Calculated properties

Compound & Symmetry & System & Theory & Remark & Result \\
\hline
CClBrI + I channel of gas-phase CClBrI$_{2}$ dissociation & - & - & CCSD(T)//ωB97X-D3(BJ) & not checked against measurements & bond dissociation energy (BDE) at 0 K 1.61 eV \\
monoclinic HfO2 & P21/c & interstitial O next to interstitial O, charge -1, spin 1/2, about C1 symmetry, nucleus: O with 1 O at 1.46 Å and 3 Hf at 2.17 to 2.79 Å, part of the defect, 4.48 Å from the atom with the most spin & HSE & this charge is never the stable one & a$_{iso}$(¹⁷O) 0.07 MHz; A$_{dip}$(¹⁷O) (A∥ = A$_{iso}$ + 2A_dip) -0.09 MHz; ¹⁷O quadrupole coupling constant -18.8 MHz; electric field gradient asymmetry parameter 0.33; spin density integrated over the atom's Voronoi cell 0.000 electrons \\
formation of the SiHFCl⁺/F⁻ ion pair in electron collisions with free SiHF$_{2}$Cl molecules & - & - & CCSD(T)//ωB97X-D3(BJ) & not checked against measurements & 0 K thermochemical threshold energy 11.55 eV \\
initially bare Ag(111), after adsorbing 4.6 Cl per nm² & - & reaction 1/2 Cl2(g) → Cl(surface), 0.86 nm² cell & RPBE//r²SCAN+rVV10 & r2SCAN+rVV10 missed its lab check & mean reaction energy between zero coverage and this coverage -1.25 eV; mean ΔE$_{rxn}$ from 3.5 nm⁻² up to this coverage -1.25 eV \\
α-Al2O3 & R-3c & interstitial Li, with the pure elements as reservoirs & rev-vdW-DF2 with HSE06 band edges & a lower state may be missing; not checked against measurements & formation energy with the Fermi level at midgap 0.16 eV; stable charge state q at midgap E$_{F}$ 1 e \\
amorphous InGaZnO$_{4}$ with a low mass density of 5.53 g cm⁻³ & - & O atom (neighbours Ga at 1.85 Å (which has 4 O), Zn at 1.90 Å (5 O), Zn at 1.92 Å (3 O); 2.61 Å from the defect) at an O vacancy holding two H (charge +1; as two H on metals; the missing O was bonded to 1 Ga and 2 Zn; nearest metals Zn at 1.8 Å, Ga at 2.2 Å, Zn at 2.5 Å, Zn at 3.3 Å and Ga at 3.7 Å) & LAK on r²SCAN geometries & a learned potential made the glass; the structure isn't a minimum in HSE06; this form is never the stable one in HSE06 & ¹⁷O isotropic hyperfine coupling constant -28.1 MHz; smallest-magnitude principal component of the oxygen-17 hyperfine interaction -5.6 MHz; principal ¹⁷O HFCC (middle in magnitude) -5.7 MHz; principal ¹⁷O HFCC (largest in magnitude) -73.0 MHz \\
tantalum nitride (TaN) & P$\bar{6}$m2, hexagonal & WC prototype, [0001] tensile loading, all other stresses zero & r²SCAN & - & lowest phonon frequency at 10% tensile strain (small-supercell wavevectors, translational modes excluded, negative if imaginary) 2.62 THz; lowest phonon frequency at 15% tensile strain (small-supercell wavevectors, translational modes excluded, negative if imaginary) 1.75 THz \\
Ruddlesden-Popper Sr$_{2}$TiO$_{4}$ with 2 Ti replaced by Sn per 4 formula units & - & lowest arrangement found, stress-free, space group Cmmm & r²SCAN+rVV10 & not checked against measurements; its symmetry isn't settled & largest deviation of O from its ideal lattice site 0.11 angstrom \\
the gas-phase dissociative electron attachment e⁻ + GeF2(OH)2 → GeF(OH)2 + F⁻ & - & - & B2GP-PLYP-D3(BJ)//ωB97X-D3(BJ) & not checked against measurements & 0 K thermochemical threshold energy 2.06 eV \\
O at the coincidence interface of Rh(111) with O-terminated α-quartz SiO2(0001) & - & substituting for Rh on the interface plane, one solute atom per 0.81 nm², matched at 13:4 surface cells, rotated by 13.9°, SiO2 strained by -1.5% and -1.5% & r²SCAN & not checked against measurements; an idealized interface, with no sites tried inside the SiO2; the solute relaxes over 1 Å off that site & segregation energy relative to an interstitial site in bulk Rh (negative = favorable segregation) -1.89 eV \\
Lu$_{6}$MoSb$_{2}$ & P$\bar{6}$2m, hexagonal & r2SCAN-relaxed structure & LAK & without dispersion, so weakly bound layers or chains may lie too far apart & ballistic-limit conductance per cross-sectional area, current crossing the (0001) plane 0.0484 ×10¹⁵ S/m²; ballistic-limit conductance per cross-sectional area, current crossing the (10$\bar{1}$0) plane 0.0779 ×10¹⁵ S/m²; ballistic-limit conductance per cross-sectional area, current crossing the (11$\bar{2}$0) plane 0.0795 ×10¹⁵ S/m²; ballistic-limit conductance per cross-sectional area, current crossing the (10$\bar{1}$1) plane 0.0579 ×10¹⁵ S/m² \\
an isolated pair of neutral N and Sn atoms & - & lowest electronic state found, relative to the separate atoms & scalar-relativistic ωB97M-V & not checked against measurements & pair potential V(r) at r = 1.6 Å -0.857 eV; pair potential V(r) at r = 1.8 Å -2.409 eV \\